Within r²SCAN, the H-decorated V_N near the interface between Al2SiO5 and GaN(0001) (0.8 Å deep in GaN, interface 2, N-face (000-1) GaN/Al2SiO5) (remark: one site in one model; includes a wider rearrangement of the stack; not checked against measurements) is found to have a dissociation energy for release of a free H atom, defect charge q = +1 in both initial and final states of 1.45 eV.

Within HSE, a Bi dopant on a Ga site (Bi_Ga) in beta-gallium sesquioxide [C2/m] (+1 charge state, spin-1/2, at the Ga site with 6 O neighbors at an average distance of 2.00 Å, near-Cs symmetry) is found to have a total spin population on the Bi atoms of 0.21 electrons, a total spin population on the Ga atoms of 0.02 electrons and a total spin population on the O atoms of 0.76 electrons.

Within G0W0@ωB97X-D3(BJ)//ωB97X-D3(BJ), gaseous C5F10O (name: perfluoro(3-methyl-2-butanone)) (remark: not checked against measurements) is found to have a binding energy of occupied level 18, counted from the highest, with levels of like energy grouped of 24.9 eV, a binding energy of occupied level 19, counted from the highest, with levels of like energy grouped of 25.5 eV, a binding energy of occupied level 20, counted from the highest, with levels of like energy grouped of 27.6 eV, a binding energy of occupied level 21, counted from the highest, with levels of like energy grouped of 34.8 eV and a binding energy of occupied level 22, counted from the highest, with levels of like energy grouped of 39.3 eV.

Within ωB97M-V/C-PCM//B3LYP-D4, the aqueous cleavage of the Ta-O bond of TaO(OH)2-OTaO(OH)2 (a cluster model of Ta2O5) by HF2⁻ (1 further explicit water, etchant at 1 mol/L, a path on which the metal first binds the new group) (remark: this method missed its lab check; the change with temperature is unreliable; the metal has fewer neighbors than in many solids, so may react far more easily than its film; the metal may hold too few waters; with so few waters the barrier may be far off; ωB97M-V's barriers on metals are below measured ones; forms with a further bridge, which can be much lower, were left out) is found to have a log10 of the Eyring rate constant per bond (s⁻¹) at 80 °C and 1 M etchant of 1.3.

A Si atom (bonded to 3 O at 1.58 to 1.59 Å and 1 F at 1.69 Å; bonded to the added F; 2.6 Å into the amorphous SiO2 from the interface at the Si face (0001) of 4H-SiC) at an O vacancy with added F (charge +1; 0.9 Å into the amorphous SiO2 from the interface at the Si face (0001) of 4H-SiC) in a stack of SiO2 on the polar faces of 4H-SiC was studied in PBEsol ΔSCF on HSE06 geometries (remark: atoms' shifts narrowly missed their lab check; one small model of the interface; the frozen core made Si's shifts 12% too large in test molecules), where its Si 2p core-level shift relative to the same atom in the defect-free structure equals 1.69 eV, its Si 2p core-level shift in the initial-state approximation, with respect to the same atom in the absence of the defect equals 1.64 eV and its contribution of final-state screening to the silicon 2p XPS shift compared with the same atom without the defect equals 0.05 eV.

Within DD-r²SCAN, Sc on Si's site next to interstitial C in 4H-SiC [P63mc] (in its lowest form at each charge) (remark: not checked against measurements) is found to have an acceptor level (-/0) above Ev of 2.22 eV, a pressure coefficient of ε(0/-1) − EV of 1 meV/GPa and a pressure coefficient of the energy separation from the (0/-1) level up to the CBM of 2 meV/GPa.

one F atom replacing one O atom in a-InGaZnO4 at a reduced density of 4.75 g/cm³ (site-averaged) was studied in DD-PBE0 (remark: a learned potential made the glass; not checked against measurements), where its Fermi level, counted upwards from the conduction band minimum, at which the ion takes two electrons and parts into a neutral O vacancy and a distant ion (charge +1) equals -0.32 eV.

the gas-phase protolysis Ru(MeCp)2 + CH3OH → Ru(CH3O)(MeCp) + MeCpH (MeCpH: 1-methylcyclopentadiene) was studied in PBE0-D3(BJ)//ωB97X-D3(BJ) (remark: the same calculation in ωB97M-V missed its lab check on transition metals' reaction enthalpies), where its molar reaction enthalpy ΔrH at T = 298 K equals 254.5 kJ/mol.

Within rev-vdW-DF2, the reaction Al(iPr-amd)(CH3)* → Al(iPr-amd)* + CH3* on Al/Cu-terminated η2-CuAl(001) (axes b < c < a) (iPr-amd: N,N'-diisopropylacetamidinate) (remark: the barrier may be far too high, as the path may not begin at the reactant's lowest pose) is found to have a length of the breaking Al-C bond in the transition state of 2.93 Å, an abs(ν_imag) at the TS, rigid slab of 46 cm⁻¹, a net QTAIM charge on the adsorbate in the transition state of 0.19 e and a ΔZPE‡ (forward) of -0.01 eV.

a (001)-oriented BaTiO3/BaSnO3 perovskite superlattice (alternating 1 and 1 cation planes, zero stress) was studied in LDA (remark: not checked against measurements), where its formation energy relative to 0.5 perovskite BaTiO3 + 0.5 perovskite BaSnO3 equals 7.2 meV per formula unit.

Within r²SCAN, the recoil ejection of SiCl from the surface of Si0.5Ge0.5(100)-(2×1) with one H on each dimer atom, then H replaced by Cl at 4.9 per nm² (whole SiCl group kicked along the outward surface normal, 3 Si–Ge bonds to the surface, group's Si atom 2.03 Å below the topmost atom, 1.22 nm² cell, 0 K) is found to have a mean silicon-germanium bond length to the surface before the kick of 2.41 Å, a pre-kick Si-Cl bond length in the group of 2.06 Å and a total Bader charge of the group before recoil of 0.26 e.

Within r²SCAN+rVV10, layered hexagonal (held flat) ZnO with Ca on 25% of the cation sites (clamped to the wurtzite phase's (0001) plane at +1% biaxial strain, one quasi-random Zn36Ca12O48 cell) (remark: not checked against measurements) is found to have a ΔE vs. wurtzite film of 121.8 meV per formula unit.

A Hf atom (bonded to 3 N and 5 C) of intact adsorbed HfCp(NMe2)3 on clean GaAs(110) slab (adsorbate coverage of 0.74 per nm²) was studied in PBEsol ΔSCF on r²SCAN+rVV10 geometries (remark: its lab check passed, but had no case like this; its calibration, in a metal, may not carry over; less sure for a transition metal in a compound), where its Hf 4f7/2 core ionization energy (relative to the vacuum level of the surface with no adsorbate, calibrated using one experimental peak) equals 20.76 eV.

Within HISS, a Ru dopant on a Ge site (Ru_Ge) in rutile germanium(IV) oxide [P42/mnm] (total spin moment of 3 μB in the +1 charge state and 2 μB in the 0 charge state) is found to have a mass-weighted lattice relaxation ΔQ between the +1 and 0 charge states of 1.02 amu^½ Å and a largest shift in atomic position between the relaxed +1 and 0 charge states of 0.05 Å.

The Mg-Be pair (Mg_C–Be_C) in cubic diamond (carbon) (lowest-energy configuration for each charge state) was studied in HSE, where its relaxation volume of the defect with charge -1, electron chemical potential at the VBM equals 10.7 Å3, its Ω_rel for q = -1 with EF at the conduction-band minimum equals 9.8 Å3, its lowest (most negative or least positive) strain derivative of the formation energy among defect orientations, (001) biaxial tension, charge state -1, Fermi level at the valence band maximum equals -601 meV/%, its (dE_f/dε_∥)_max over orientations, (001) biaxial strain, tension positive, q = -1, EF = E_VBM equals -527 meV/%, its strain derivative of the defect formation energy for uniaxial stress along [110] (tensile strain positive), charge state -1, EF at the VBM, minimum over defect orientations equals -386 meV/% and its formation energy change per unit tensile strain under [110] uniaxial stress, highest value over orientations, q = -1, EF at the valence band maximum equals -209 meV/%.

A Zn atom (bonded to 3 O and 1 H; to 4 O without the defect; 1.97 Å from the defect) at an O vacancy holding two H (charge 0; as two H on metals; the missing O was bonded to 1 Ga and 3 Zn; nearest metals Ga at 1.8 Å, Zn at 2.1 Å, Zn at 2.2 Å, Zn at 3.1 Å and Zn at 3.2 Å) in gallium zinc oxide (amorphous, 1 Ga per 2 Zn) was studied in LAK on r²SCAN geometries (remark: such values missed their lab check; a learned potential made the glass; includes a lasting rearrangement of the glass), where its electric quadrupole interaction constant C_Q(⁶⁷Zn) equals 40.8 MHz.

The reaction Al-N + H2S → Al-SH + H-N of one molecule with one Al-N bond in AlN in non-crystalline form (for one 1.84 Å bond chosen for a low-energy transition state, attacked Al bonded to 4 N, leaving N bonded to 4 Al at 87°, 119° and 125° to that bond) was studied in r²SCAN+rVV10 (remark: this method missed its lab check on reaction energies; a learned potential made the glass; other bonds change too; the search is unsure in glasses with a metal; the attacked bond doesn't fully break), where its ΔG_rxn (25 °C, each gas at 1 bar) equals 1.29 eV, its ΔG_rxn (400 °C, each gas at 1 bar) equals 1.99 eV and its ΔG_rxn (900 °C, each gas at 1 bar) equals 2.89 eV.

Within r²SCAN+rVV10 on rev-vdW-DF2 geometries, an ordered monolayer of the phosphonic acid C12H11O3P (R-PO(OH)2 → RPO3H* + ½ H2, R = biphenyl-4-yl) on bare Au(111) (remark: this kind of calculation missed its lab check; without the herringbone reconstruction) is found to have a packing density with the lowest energy per molecule among 3.43, 3.92 and 4.58 of 4.58 molecules/nm².

A Ga atom (bonded to 5 O at 1.86 to 2.09 Å) in amorphous indium gallium zinc oxide with an atomic ratio of In:Ga:Zn = 1:4:1 (defect-free quenched configuration #8) was studied in HSE06 on r²SCAN geometries (remark: such values missed their lab check; a learned potential made the glass), where its ⁷¹Ga quadrupole coupling constant (C_Q) equals 15.0 MHz.

gaseous ScHCl2 (name: dichlorohydridoscandium) was studied in binary-encounter-Bethe (BEB) theory on G0W0 levels//ωB97X-D3(BJ) (remark: not checked against measurements), where its total electron impact ionisation cross-section at 100 eV equals 10.5 Å², its total electron impact ionisation cross-section at 200 eV equals 8.10 Å², its total electron impact ionisation cross-section at 500 eV equals 4.66 Å² and its total electron impact ionisation cross-section at 1000 eV equals 2.80 Å².

Within r²SCAN on r²SCAN+rVV10 geometries, reacted Ti(NMe2)4 (split into C6H18FN3Ti (with F from the slab, with no bond to the surface) and C2H6N (on Si)) on F-terminated Si(100)-(2×1) (one F per dimer atom) (adsorbate coverage of 0.85 per nm²) (remark: other products may be lower) is found to have an adsorbate-induced vacuum level shift relative to the adsorbate-free surface of -1.49 eV.

N on O's site in monoclinic ZrO2 [P21/c] (on the O site with 3 Zr neighbours at a mean 2.09 Å, net spin 1 μB at charge +2 and 0 μB at charge +1, in a metastable form at charge +2) was studied in HISS (remark: one charge is never the lowest (negative U); such values missed their lab check), where its Franck–Condon shift dFC in charge state +2, from the geometry of charge state +1 equals 1.45 eV, its Huang–Rhys factor S for relaxation in charge state +2 from the geometry of charge state +1 equals 29, its 1D effective phonon energy ħΩ, charge +2, +2/+1 CCD equals 45 meV, its Franck–Condon shift dFC in charge state +1, from the geometry of charge state +2 equals 1.44 eV, its Huang–Rhys factor S for relaxation in charge state +1 from the geometry of charge state +2 equals 28 and its 1D effective phonon energy ħΩ, charge +1, +2/+1 CCD equals 47 meV.

Random substitution of tungsten by tantalum in wolfram (W) [Im-3m] (6.0 defects per 100 lattice sites) was studied in r²SCAN on PBEsol geometries, where its estimated relative weight of W states in the Fermi-level PDOS equals 94 % and its estimated relative weight of Ta states in the Fermi-level PDOS equals 6 %.

A Rh dopant on a Sn site (Rh_Sn) in rutile tin(IV) oxide [P42/mnm] (charge 0, spin 1/2, about D2h symmetry, nucleus: Rh with 6 O at 1.97 to 2.01 Å, part of the defect and with the most spin) was studied in DD-PBE0 on HSE06 geometries (remark: transition-metal guests' couplings missed their lab check; the orbital term is left out, and may be large), where its isotropic hyperfine constant a_iso of rhodium-103 equals 42.3 MHz and its anisotropic ¹⁰³Rh hyperfine constant b (A∥ = a + 2b) equals 23.5 MHz.